DFT results

Compound; Symmetry; Method; Maximum magnitude of the atomic-sphere moment μ(Fe) [Bohr magnetons]; Maximum magnitude of the atomic-sphere moment μ(O) [Bohr magnetons]
Ba3Fe2O6; I4/mmm; HSE06; 3.78; 0.21